Calculated properties

crystal; case; functional; remark; result
F-terminated Si(100)-(2×1), one F per dimer atom; etch step (*Si)2(*SiF)SiF + F(g) → (*Si)(*SiF)SiF2 + *Si• (F• breaking the Si-Si back bond), 1.18 nm^2 surface supercell; r2SCAN+rVV10; "this method missed its lab check on barriers; no saddle was found; semilocal DFT tends to lower or remove radicals' barriers; the path was followed in a higher electronic state"; reaction barrier with respect to the path's starting point 0.00 eV
β-Si3N4(0001) with 6.0 NH2 and 6.0 NH per nm²; "reaction N-SiH2Me* + NH3 → N-SiHMe(NH2)* + H2 (co-reactant's ligand exchange; following N-H* + SiH3Me → N-SiH2Me* + H2; the grafted Si is bonded to one NH of the surface), 1.50 nm² cell"; rev-vdW-DF2//r2SCAN+rVV10; r2SCAN+rVV10 missed its lab check on barriers; "E_act (adsorbed reactants → TS) 1.50 eV; energy of the transition state with respect to the infinitely separated reactants 1.24 eV; transition-state energy relative to the adsorbed products 1.74 eV; overall kinetic barrier (largest E_later − E_earlier over all pairs of states, counting desorption) 1.50 eV"
(101)-oriented alpha-cristobalite SiO2 with a silanol number of 4.9 OH/nm2 (all single silanols); "reaction O-SiH2(NEt2)* + NH2 → O-SiH2(NEtCHMe)* + NH3 (hydrogen abstraction by a radical; following O-H* + SiH2(NEt2)2 → O-SiH2(NEt2)* + HNEt2; the grafted Si is bonded to one O of the surface), slab area 1.63 nm² per cell"; HSE06-D3(BJ)//r2SCAN+rVV10 with a CCSD(T) cluster correction; "not checked against measurements; depends by tenths of an eV on whether the radical is hydrogen-bonded; depends on whether the radical takes a hydrogen bond"; E_act (adsorbed reactants → TS) 0.68 eV
Ge(100)-(2×1) with OH-Ge-Ge-H dimers, all oriented the same way along the row; reaction O-H* + MgCp2 → O-Mg(C5H5)* + CpH (first ligand exchange), periodic surface cell, 1.28 nm²; rev-vdW-DF2//r2SCAN+rVV10; "r2SCAN+rVV10 missed its lab check on barriers; a higher saddle may lie on the way"; "barrier height referenced to the adsorbed state 0.33 eV; TS energy vs. separated reactants -0.61 eV; barrier for the back reaction of the adsorbed products 0.32 eV; overall kinetic barrier for reaction and desorption (largest cumulative climb between any state and a later one) 0.33 eV"